## InSb (space group F-43m, cubic), in shear on (111) along [11-2], other stresses relaxed
r2SCAN results
strain normal to the plane (at 21% shear strain): -0.2 %
strain normal to the plane (at 24.5% shear strain): -0.3 %
strain normal to the plane (at 28% shear strain): -0.6 %
strain normal to the plane (at 31.5% shear strain): -1.0 %
strain normal to the plane (at 35% shear strain): -1.5 %
strain normal to the plane (at 38.5% shear strain): -2.1 %